Calculations on a N-for-S substitution in Ge4SeS3 (P-1) (site 2i at 0.21 0.69 0.15) with HSE06 hybrid DFT (remark: further charges may be stable) yield a ZPL energy for electron capture by the 0 charge state of 1.45 eV, a relaxation energy for electron capture in charge state 0 of 0.45 eV, a mean energy of the phonons coupled to electron capture by a center of charge 0 of 40 meV, a S (Huang–Rhys, lower bound) for e⁻ capture at q = 0 of 11.3, a classical electron capture barrier for charge state 0 of 0.55 eV and a free-to-bound emission peak (radiative electron capture, initial q = 0) of 1.00 eV.